gaseous Mo(CO)5(NMe3), name: pentacarbonyl(trimethylamine)molybdenum | B2GP-PLYP-D3(BJ)//ωB97X-D3(BJ) (remark: not checked against measurements) | vertical ionisation energy (VIE) 7.79 eV | adiabatic ionization energy 7.58 eV | vertical electron affinity (VEA) 0.13 eV | adiabatic electron affinity (anion is a weakly bound complex of fragments) 0.61 eV | VDE of the anionic complex of weakly interacting fragments 2.06 eV